Computed values

Task: estimate the DFT-PBEsol result for the ledge along [1-210] characteristic of vicinal planes tilted towards (10-10) from the (10-11) face of Co [No. 194] (unreconstructed, terrace ending in a close pair of planes, one layer high, from the vicinal (30-32) surface with terraces 12.5 Å wide, lowest-energy edge termination in PBEsol, whose least coordinated atom is Co with 8 neighbours) (remark: the same calculation in r2SCAN+rVV10 missed its lab check; depends on the convention for the terraces' area, here their perpendicular projection).
Answer: formation energy per step-edge period 105 meV and step line energy 42.6 meV/Å

Q: What does r2SCAN+rVV10 on rescaled PBEsol geometries give for the close-packed steps, alternately of type A and type B, between (0001) terraces of Ti [No. 194] (unreconstructed, one layer high, from the vicinal (0 1 -1 11) surface with terraces 13.8 Å wide, mean of two alternating steps) (remark: this method missed its lab check; run without spin, though a magnetic state lies lower)?
A: The formation energy per step-edge period is 222 meV and the step line energy is 75.7 meV/Å.